Compound; Symmetry; Functional; Result
orthorhombic As5AuIn4; Imm2; PBEsol; "density of electronic states g(E) within roughly 0.4 eV on either side of the Fermi level 0.397 states/eV per atom; highest Gamma-point phonon wavenumber of the calculated cell 213.3 1/cm"
cubic Cu2HfIn; Fm-3m; PBEsol; mean free path l_e of conduction electrons at 300 K 9.813 nm